Calculated properties

We ran RPBE//rev-vdW-DF2 on the reaction ZrCl4* → ZrCl3* + Cl* on Si-terminated ZrSi2(021) (axes c < a < b) (remark: this method puts whole depositions too far uphill) and found that its reaction energy (each species adsorbed separately) is -0.74 eV.
We ran PBE0-D3(BJ) on r2SCAN+rVV10 geometries on the reaction Si-O + NH3 → Si-NH2 + H-O of one molecule with one Si-O bond in non-crystalline Al2SiO5 (lowest located in a site search for this bond type) (remark: the same calculation in r2SCAN+rVV10 missed its lab check on reaction energies; a learned potential made the glass; the search is unsure in glasses with a metal) and found that its reaction energy (from the free gas and the empty glass, negative if favourable) is -0.53 eV.